orthorhombic Sr-Ag-Ga-Zn compound SrAg$_2$GaZn (Imm2) was studied in DFT (LDA) (remark: doubtful: it relaxed to a cell whose proportions differ from the given one's by over 8%), where its atomic volume equals 20 Å3/atom.